Crystal, Space group, Functional, Result
Cs2SeBr2Cl4, I4/mmm, r2SCAN+rVV10, density 3.85 g/cm³; energy above competing phases 3 meV/atom; cohesive energy 2.72 eV/atom
CsIrS₂, P3̄m1, DFT-PBE, formation energy -0.62 eV/atom